DFT results

Calculations on CrAu₆In (P4/mmm) ((100)-layered antiferromagnetic order) with PBEsol yield a total magnetic moment per atom of 0.00 μB per atom. With PBEsol, we obtain for NiRhF₆ (P312) a total magnetic moment per atom of 0.36 μB per atom. Calculations on MnPd2Al (I4/mmm) with PBEsol yield a total magnetic moment per atom of 1.01 μB per atom. With mBEEF, we obtain for NpNi₂Si₂ (I4/mmm) (+2.25% biaxial strain in (110), no Poisson relaxation) a total magnetic moment per atom of 0.08 μB per atom. With PBEsol, we obtain for Mn₂FeAs (F4̄3m) (+3% biaxial strain in (110), no Poisson relaxation) (remark: doubtful) a total magnetic moment per atom of 0.75 μB per atom. Calculations on Ba₆Re₂N₆O (R3̄) with BLYP yield a total magnetic moment per atom of 0.00 μB per atom. With HSEsol, we obtain for Mn₂Co₃NiAu₂N (Fmm2) ((001) in-plane biaxial strain of -0.75%) a total magnetic moment per atom of 1.59 μB per atom. With r2SCAN, we obtain for NiCu₂Mn₂O₆ (R3) a total magnetic moment per atom of 0.18 μB per atom. With r2SCAN+D4, we obtain for C₁₂H₁₂Br₂Cl₂CuN₂ (P1̄) a total magnetic moment per atom of 0.03 μB per atom. Calculations on MnCoNi₂ (C2/m) with r2SCAN yield a total magnetic moment per atom of 1.61 μB per atom. With PBEsol, we obtain for Mn₅Au (P6̄2m) a total magnetic moment per atom of 0.08 μB per atom. With LDA, we obtain for L12 Fe₃Ga (Pm3̄m) a total magnetic moment per atom of 1.66 μB per atom. Calculations on TiPdNi2Ge2 (P4mm) with r2SCAN yield a total magnetic moment per atom of 0.24 μB per atom. Calculations on CrRh₆Ag (P4/mmm) with MS-PBEl yield a total magnetic moment per atom of 0.13 μB per atom. Calculations on TiFe₆Ge₄Si₂ (P6/mmm) (+3% axial strain in the [11̄00] direction) with PBEsol (remark: doubtful) yield a total magnetic moment per atom of 0.00 μB per atom. Calculations on CoCu2 (P-3m1) (+3% biaxial strain in the (0001) plane) with r2SCAN yield a total magnetic moment per atom of 0.60 μB per atom.